With GGA-PBEsol, we obtain for N at the Ir Σ11 (113) symmetric tilt GB with [1-10] tilt axis (fcc) (one solute atom per 0.86 nm²) (remark: the same calculation in r2SCAN missed its lab check) a segregation energy from interstitial solution in bulk iridium to the energetically most favourable site (negative if bound) of -0.61 eV.